DFT results

Task: estimate the DFT-PBEsol result for Rb2InGaS4 in P2/m (remark: without LO-TO splitting).
Answer: highest optical phonon frequency at Γ 296 cm^-1

Task: estimate the DFT-r2SCAN result for niobium tungsten molybdenum silicide (NbWMo₂Si₈) in Pmmm, orthorhombic.
Answer: near-Fermi-level density of states (DOS, window half-width ≈ 0.4 eV) 0.212 states/eV per atom

Q: What does DFT-PBEsol give for Sn3Ge3S4Te2 in Cm?
A: The ΔH_f is -0.3 eV per atom.

Task: estimate the TM result for intermetallic Ta₂Nb₃ in Fmmm, orthorhombic.
Answer: volume 18 Å^3/atom

Q: What does mBJ give for indium tin telluride (In₂SnTe₅) in P1, triclinic?
A: The computed E_g (direct) is 1.128 eV.

Q: What does DFT-r2SCAN give for As2 C1 Sc2 Y2 in I4/mmm, tetragonal?
A: The ΔH_f is -1.3 eV per atom.

Q: What does DFT-PBEsol give for intermetallic Ti₂Mn₃Fe in R3̄m, rhombohedral?
A: The net magnetization is 0.4 μB/atom.

Q: What does B3LYP give for In3GaAlN5 in R3m (+1.5% biaxial strain in the (10-10) plane)?
A: The volume is 14 Å^3/atom.

Task: estimate the PBEsol+DMFT result for VMnGa2 in F-43m.
Answer: largest long-lived d-shell local moment in the paramagnetic state 0.318 μB, largest instantaneous d-shell magnetic moment 2.088 μB and quasiparticle mass renormalisation 1.351

Q: What does PBEsol+SOC give for YGaGe2 in P4/mmm (remark: doubtful)?
A: The mean Fermi velocity ⟨v_F⟩ is 7.643 10⁵ m/s.

Task: estimate the AM05 result for intermetallic NaLiBe₂Bi₂ in P3̄m1, trigonal.
Answer: ΔH_f 0.0 eV per atom

Experiment gives WS2 (P63/mmc) at ambient pressure a smallest direct gap of 2.0 eV (300 K, A exciton transition energy, exciton binding not added).
Task: estimate the HSE06+D3(BJ) result for 2H-tungsten disulfide in P6₃/mmc, hexagonal (at 3 GPa).
Answer: computed E_g (direct) 2.309 eV

Task: estimate the DFT-PBEsol result for BaCaGa in I4mm.
Answer: ρ_0λ averaged over transport directions 20.06 10⁻¹⁶ Ω m², ρλ perpendicular to the c-axis 17.07 10⁻¹⁶ Ω m², ρ_0 × λ (∥ c) 30.87 10⁻¹⁶ Ω m², VRH Poisson's ratio 0.242, polycrystalline P-wave velocity 3.162 km s⁻¹ and polycrystalline transverse sound velocity 1.846 km s⁻¹

Task: estimate the DFT-HSE06 result for yttrium bismuth oxide (Y₃BiO) in Pm3̄m, cubic.
Answer: volume 22 Å^3/atom

Task: estimate the MACE-MPA-0 (machine-learned potential) result for intermetallic YNi₃Cu₂ in P6/mmm, hexagonal (+0.75% biaxial strain in the (0001) plane) (remark: without LO-TO splitting).
Answer: highest optical phonon frequency at Γ 277 cm^-1

Task: estimate the SevenNet-l3i5 (machine-learned potential) result for lutetium hafnium nitride (LuHfN) in P6̄m2, hexagonal (on the lattice of ScHfN) (remark: without LO-TO splitting).
Answer: highest optical phonon frequency at Γ 395 cm^-1